Within r2SCAN, the (010) face of Nb$_{2}$Mg$_{3}$O$_{8}$ in Cmce, no. 64 (O-terminated, with MgNb beneath, from the bulk band edges) is found to have an E$_{vac}$ − E$_{VBM}$ of 8.8 eV.
Within r²SCAN+rVV10 with HSE06 band edges, substitutional silicon on the aluminum site in AlAuSe$_{2}$ in Ibam, no. 72 is found to have a no. of unpaired e⁻ (charge +1) of 0.00, a no. of unpaired e⁻ (charge 0) of 1 and a no. of unpaired e⁻ (charge -1) of 0.00.
The (101) face of Co2YBaO5 in Pmma (outermost layer half a plane of O, subsurface O and O, from the bulk band edges) was studied in r2SCAN, where its E$_{vac}$ − E$_{VBM}$ equals 4.2 eV.
Within r2SCAN, the (001) face of InSc$_{2}$Se$_{4}$ in Cmcm, no. 63 (terminated by a half-occupied layer of InSe, with Se beneath) is found to have a mean of the two principal surface stresses (tension positive) of -1.0 N/m.
Nitrogen at the oxygen position in BaNiO2 in No. 63 (at the chemical potential limit most favorable to the defect) was studied in r²SCAN with HSE06 band edges, where its E$_{form}$ at the VBM (q = +1) equals 2.76 eV, its E$_{form}$ at the VBM (q = 0) equals 1.89 eV and its E$_{form}$ at the VBM (q = -1) equals 3.49 eV.
Within r2SCAN, the (111) face of L21 SnVCo$_{2}$ (terminated by a half-occupied layer of V, with Co beneath) is found to have a mean of the two principal surface stresses (tension positive) of -1.0 N/m.
The silicon-hafnium pair (Si$_{La}$–Hf$_{La}$) in hexagonal lanthana in P$\bar{3}$m1, no. 164 was studied in HSE06 (remark: the host may rearrange around Hf_La–Si_La(+5); shallow levels aren't counted), where its maximum stable defect charge q equals 5 e.
Within r²SCAN with HSE06 band edges, TaKS$_{5}$ in P2$_{1}$/c, no. 14 is found to have an E$_{C}$ − E$_{F}$ at the n-type dopability limit of 0.85 eV.
Within r²SCAN+rVV10 on a learned potential's paths, lithium vacancy migration in Sc$_{3}$LiBr$_{8}$ in R$\bar{3}$m, no. 166 (path: the easiest that leads in all three directions) is found to have a migration energy for three-dimensional diffusion on the ion's own sublattice alone of 0.62 eV.
Within r²SCAN+rVV10, the (010) face of alpha-beryllium bromide (Br-terminated, with Be beneath, from the bulk band edges) is found to have a conduction band minimum below the vacuum level of 1.5 eV.
The (100) surface of SrIrIn2 in Cmcm (ending in SrIrIn2 over SrIrIn2) was studied in r2SCAN, where its surface energy per unit area equals 1.1 J m-2.
Within HSE06, a random substitutional alloy of Y$_{0.5}$La$_{0.5}$OF in P4/nmm, no. 129 is found to have a calculated E$_{g}$^SOC of 6.27 eV.
Substitutional aluminum on the zinc site in ZnY$_{2}$Se$_{4}$ in Fd$\bar{3}$m, no. 227 was studied in HSE06, where its ε(0/+) − E$_{v}$ equals 1.04 eV and its donor ionization energy (0/+) equals 0.01 eV.
N on S's site in β-GaS in P63/mmc (in the growth that favours it most) was studied in r²SCAN+rVV10 with HSE06 band edges, where its energy of defect formation with the Fermi level at the gap centre equals 1.47 eV.
Substitutional magnesium on the scandium site in double perovskite ScBa$_{2}$SbO$_{6}$ (in the growth that favours it most) was studied in r²SCAN with HSE06 band edges (remark: further charges may be stable), where its energy of defect formation with the Fermi level at the gap centre equals -1.30 eV.
Within HSE06, substitutional terbium on the silver site in silver ditungstate in P$\bar{1}$, no. 2 (site 2i at 0.22 0.83 0.54) (remark: further charges may be stable; 4f levels left out) is found to have an ε(0/2+) − E$_{v}$ of 2.23 eV and an E$_{c}$ − ε(0/2+) of 0.62 eV.
The (10$\bar{1}$0) face of ZnCaSi in P6$_{3}$/mmc, no. 194 (terminated by 2 Ca, with ZnSi beneath) was studied in r2SCAN, where its work function φ equals 2.6 eV.
Within r²SCAN with HSE06 band edges, the phosphorus self-interstitial in chalcopyrite magnesium germanium phosphide is found to have a zero-phonon line for hole capture in charge state -1 of 1.13 eV, a structural relaxation energy after a defect of charge -1 captures a hole of 0.25 eV, a mean phonon energy ħω for hole capture at q = -1 of 30 meV, a Huang–Rhys factor (lower bound) for hole capture in the -1 charge state of 8.2, a classical hole capture barrier (q = -1) of 0.77 eV and a luminescence peak if a centre of charge -1 captures a hole radiatively of 0.88 eV.
Within r²SCAN+rVV10, the (001) face of europium dichloride in Pnma, no. 62 (Cl-terminated, with Eu, Cl and Cl beneath) is found to have an out-of-plane displacement of outer chlorine atoms (positive away from the slab centre) of 0.13 Å.
Substitutional oxygen on the phosphorus site in IrSbP in P2$_{1}$/c, no. 14 (in the growth that favours it most) was studied in r²SCAN with HSE06 band edges (remark: further charges may be stable), where its E$_{form}$ at the VBM (q = +1) equals 1.98 eV, its E$_{form}$ at the VBM (q = 0) equals 2.70 eV and its E$_{form}$ at the VBM (q = -1) equals 3.38 eV.
Within r2SCAN, the (10$\bar{1}$0) face of OsNa$_{2}$O$_{4}$ in P$\bar{6}$2m, no. 189 (O-terminated, with O and NaOs beneath) is found to have a mean of the two principal surface stresses (tension positive) of 0.6 N/m.
Within HSE06, interstitial C in rhombohedral Al4C3 in R-3m is found to have an ε(2+/4+) − E$_{v}$ of 0.20 eV, an E$_{c}$ − ε(2+/4+) of 1.96 eV, an ε(+/2+) − E$_{v}$ of 0.22 eV, an E$_{c}$ − ε(+/2+) of 1.93 eV, an ε(0/+) − E$_{v}$ of 0.75 eV and a donor ionization energy (0/+) of 1.41 eV.
Within r2SCAN, the (010) face of TiO(SO$_{4}$)·H$_{2}$O in P2$_{1}$2$_{1}$2$_{1}$, no. 19 (O-terminated, with Ti, O, O, O, OSH$_{2}$, O, O, OSH$_{2}$, O, O, O, Ti, O, O, Ti, O, O, O and OSH$_{2}$ beneath, from the bulk band edges) is found to have a conduction band minimum below the vacuum level of 5.9 eV.
Zn vacancy in BaZn(BO3)F in P-6 was studied in r²SCAN with HSE06 band edges, where its no. of unpaired e⁻ (charge -1) equals 1 and its no. of unpaired e⁻ (charge -2) equals 0.00.
Substitutional nickel on the lutetium site in Y$_{3}$LuO$_{6}$ in C2, no. 5 (site 2a at 0 0 0) was studied in HSE06 (remark: further charges may be stable), where its ε(3-/2-) − E$_{v}$ equals 5.36 eV and its E$_{c}$ − ε(3-/2-) equals 0.23 eV.
The (010) face of brannerite-type manganese metavanadate in C2/m, no. 12 (MnV$_{2}$O$_{6}$-terminated, with MnV$_{2}$O$_{6}$ beneath, from the bulk band edges) was studied in HSE06, where its E$_{vac}$ − E$_{VBM}$ equals 6.6 eV.
Within r2SCAN, the (101) face of Cd$_{2}$OS in I$\bar{4}$2d, no. 122 (terminated by a half-occupied layer of Cd, with S beneath, from the bulk band edges) is found to have a conduction band minimum below the vacuum level of 5.4 eV.
Within PBE0, the silicon-lithium pair (Si$_{Zn}$–Li$_{Zn}$) in wurtzite zinc(II) oxide (remark: Li_Zn probably holds its hole too weakly here) is found to have a binding energy ((Li$_{Zn}$–Si$_{Zn}$)$^{•}$ formed from Li$_{Zn}$′ + Si$_{Zn}^{••}$, positive = bound) of 1.10 eV.
Within r²SCAN with HSE06 band edges, Co on Ta's site in TaVO5 in P21/c (site 4e at 0.06 0.25 0.36) is found to have a no. of unpaired e⁻ (charge +3) of 5, a no. of unpaired e⁻ (charge -1) of 1, a no. of unpaired e⁻ (charge -2) of 0.00 and a no. of unpaired e⁻ (charge -3) of 3.
The (011) face of Gd$_{2}$CuS$_{2}$O$_{14}$Te$_{2}$ in P$\bar{1}$, no. 2 (terminated by a half-occupied layer of O, with O, a half-occupied layer of S, O, a half-occupied layer of O and Gd beneath) was studied in r2SCAN, where its mean of the two principal surface stresses (tension positive) equals 0.4 N/m.
Within HSE06, substitutional vanadium on the copper site in chalcopyrite copper aluminum telluride is found to have an ε(0/+) − E$_{v}$ of 1.20 eV and a donor ionization energy (0/+) of 1.06 eV.
Substitutional strontium on the silver site in Ga$_{2}$CuAgO$_{4}$ in P$\bar{6}$m2, no. 187 was studied in r²SCAN with HSE06 band edges, where its ε(0/+) − E$_{v}$ equals 1.58 eV and its donor ionization energy (0/+) equals 0.06 eV.